According to binary-encounter-Bethe (BEB) theory on Hartree-Fock orbitals with an ωB97M-V threshold, gaseous Sn(allyl)Me3 (name: (allyl)trimethyltin) (remark: not checked against measurements) has a total EI cross section (10 eV) of 0.353 Å², a total EI cross section (12 eV) of 1.17 Å², a total EI cross section (15 eV) of 2.98 Å², a total EI cross section (20 eV) of 7.70 Å², a total EI cross section (30 eV) of 14.3 Å² and a total EI cross section (50 eV) of 19.5 Å².